Experiment gives unstrained GaN (zincblende, F-43m) a band gap of 3.23 eV (direct, modulated photoreflectance). When zinc blende GaN (+1.2% biaxial strain in the (110) plane) is calculated with HSE12s, the calculated minimum direct band gap is 3.006 eV.
When solid hydrogen peroxide (HO) (at 4 GPa) is calculated with DD-RSH-CAM, the calculated minimum direct band gap is 10.99 eV.
When SrCu2SiSe4 (space group I-42m, tetragonal) is calculated with HSE06, the calculated minimum direct band gap is 1.928 eV and the directionally averaged hole effective mass (harmonic mean) is 0.548 mₑ.
We ran HSE12 on Ba3SrHf4O12 (space group Amm2) (+3.6% biaxial strain in the (001) plane) and found that its calculated minimum direct band gap is 5.482 eV.